1. SbF₃ [C2/c]: the Bethe-Salpeter equation (on r²SCAN's bands) S1 exciton binding energy (BSE) 0.890 eV, energy separation from S1 to the first bright excitonic state 0.000 meV, total oscillator strength per unit volume of the lowest-energy bright exciton 5.64 per nm³, f_osc (first bright exciton, optimal polarization) 16.9 per nm³, singlet–triplet exchange splitting of the lowest exciton 893.3 meV
2. brannerite-type MgV₂O₆, gap: G0W0: the Bethe-Salpeter equation (on r²SCAN's bands) S1 exciton binding energy (BSE) 0.944 eV, energy separation from S1 to the first bright excitonic state 0.000 meV, offset above S1 of the lowest singlet exciton that is not optically dark 0.000 meV, total oscillator strength per unit volume of the lowest-energy bright exciton 0.29 per nm³, f_osc (first bright exciton, optimal polarization) 0.9 per nm³, singlet–triplet exchange splitting of the lowest exciton 401.4 meV
3. PdBrCl [P2₁]: the Bethe-Salpeter equation (on r²SCAN's bands) S1 exciton binding energy (BSE) 0.436 eV, singlet–triplet exchange splitting of the lowest exciton 350.7 meV
4. K2In2Al3F13 [P-1]: the Bethe-Salpeter equation (on r²SCAN's bands) S1 exciton binding energy (BSE) 1.055 eV, energy separation from S1 to the first bright excitonic state 0.000 meV, offset above S1 of the lowest singlet exciton that is not optically dark 0.000 meV, total oscillator strength per unit volume of the lowest-energy bright exciton 3.01 per nm³, f_osc (first bright exciton, optimal polarization) 9.0 per nm³, singlet–triplet exchange splitting of the lowest exciton 537.4 meV
5. Na₃ReO₂N₂ [Fmm2]: the Bethe-Salpeter equation (on r²SCAN's bands) S1 exciton binding energy (BSE) 2.356 eV, energy separation from S1 to the first bright excitonic state 0.000 meV, total oscillator strength per unit volume of the lowest-energy bright exciton 0.17 per nm³, singlet–triplet exchange splitting of the lowest exciton 483.5 meV
6. Rb₂PdC₂ [P3̄1m]: the Bethe-Salpeter equation (on r²SCAN's bands) S1 exciton binding energy (BSE) 0.618 eV, energy separation from S1 to the first bright excitonic state 75 meV, offset above S1 of the lowest singlet exciton that is not optically dark 75 meV, total oscillator strength per unit volume of the lowest-energy bright exciton 4.11 per nm³, f_osc (first bright exciton, optimal polarization) 12.3 per nm³, singlet–triplet exchange splitting of the lowest exciton 182.3 meV
7. NaInBr₂ [R3̄m]: the Bethe-Salpeter equation (on r²SCAN's bands) S1 exciton binding energy (BSE) 0.424 eV, energy separation from S1 to the first bright excitonic state 0.000 meV, total oscillator strength per unit volume of the lowest-energy bright exciton 5.74 per nm³, f_osc (first bright exciton, optimal polarization) 8.6 per nm³
8. CsLi(N₃)₂ [I4̄2d], gap: G0W0: the Bethe-Salpeter equation (on r²SCAN's bands) S1 exciton binding energy (BSE) 3.700 eV, energy separation from S1 to the first bright excitonic state 2641 meV, offset above S1 of the lowest singlet exciton that is not optically dark 412 meV, singlet–triplet exchange splitting of the lowest exciton 1048.5 meV
9. Be(OH)F [Pmn2₁], gap: G0W0: the Bethe-Salpeter equation (on r²SCAN's bands) S1 exciton binding energy (BSE) 1.524 eV, energy separation from S1 to the first bright excitonic state 0.000 meV, total oscillator strength per unit volume of the lowest-energy bright exciton 0.69 per nm³, singlet–triplet exchange splitting of the lowest exciton 309.3 meV
10. NaLiS [Pnma]: the Bethe-Salpeter equation (on r²SCAN's bands) S1 exciton binding energy (BSE) 0.366 eV, energy separation from S1 to the first bright excitonic state 0.000 meV, offset above S1 of the lowest singlet exciton that is not optically dark 0.000 meV, total oscillator strength per unit volume of the lowest-energy bright exciton 1.65 per nm³, f_osc (first bright exciton, optimal polarization) 4.9 per nm³, singlet–triplet exchange splitting of the lowest exciton 53.3 meV
11. PbHgF6 [R-3]: the Bethe-Salpeter equation (on r²SCAN's bands) S1 exciton binding energy (BSE) 0.739 eV, energy separation from S1 to the first bright excitonic state 651 meV
12. CuNbOCl₄ [C2]: the Bethe-Salpeter equation (on r²SCAN's bands) S1 exciton binding energy (BSE) 0.370 eV, singlet–triplet exchange splitting of the lowest exciton 29.4 meV